With PBEsol+U, we obtain for a (11-20) slab of trigonal magnesium nickel oxide (Mg2NiO3) (No. 164) (8.9 Å film) an IP of 4.68 eV. Calculations on a (001) slab of orthorhombic lutetium titanium oxide (Lu2TiO5) (No. 63) (5.1 Å film) with SCAN+rVV10 yield an IP of 4.53 eV. With DFT-PBEsol, we obtain for a (001) slab of monoclinic GeO2 (germanium dioxide) (No. 12) (19.6 Å film) an IP of 8.28 eV. With MS0, we obtain for the (010) surface of BaAu2SnS4 (I222) (7.7 Å film) an IP of 6.24 eV.